Formula, Symmetry, Case, Method, Remark, Result, measured
In2AlAs2Sb, P3m1, at 3 GPa, PBEsol, -, volume 27.1 Å³ per atom, -
W4SeTe7, #156, -, LDA, doubtful, electron effective mass 0.45 electron masses, -
ScGe2SbTe5, #156, -, rev-vdW-DF2, -, lattice constant a 4.215 Å; lattice constant c 17.05 Å; density 6.014 g/cm³; mean distance to the nearest neighbour 2.932 Å, -
cubic ScN, -, -, SevenNet-l3i5 (machine-learned potential), -, shear modulus (Hill average) 139.9 GPa; Young's modulus (Hill average) 339.9 GPa; elastic constant C11 373.7 GPa; elastic constant C12 110.8 GPa; elastic constant C44 145.9 GPa; Poisson's ratio (Hill average) 0.214, -
PbGe, #216, uniaxial [111] strain of +1.6%, LDA, -, "density of states within about 0.2 eV of the Fermi level 0.168 states/eV per atom; mean Fermi velocity 8.258 10⁵ m/s; energy relative to the unstrained cell 1.854 meV/atom; uniaxial stress, positive in tension 1.195 GPa", -
AlPAs2, P-3m1, -, PBEsol, doubtful: it includes the strain energy of another functional's geometry, formation energy 0.02 eV per atom, -
InGa3P4, #8, "biaxially strained by +3.6% in the (100) plane, cell otherwise fixed", GLLB-SC, -, electron effective mass 0.12 electron masses, -
CdSe, #225, -, PBEsol+SOC, -, theoretical band gap 0.00 eV, "CdSe (hexagonal, point group 6mm): band gap = 1.67 eV (single crystal, 298 K, direct)"
KLiBi2O6, #146, -, HSE06@PBE, -, theoretical band gap 0.94 eV, -
Au4TiS4, #121, -, PBE, -, formation energy -0.25 eV per atom, -
ZrTi3Se8, #115, biaxially strained by +1% in the (100) plane, GFN1-xTB (tight binding), -, volume 23.4 Å³ per atom, -
YAlN2, #166, -, PBEsol, -, formation energy -1.62 eV per atom, -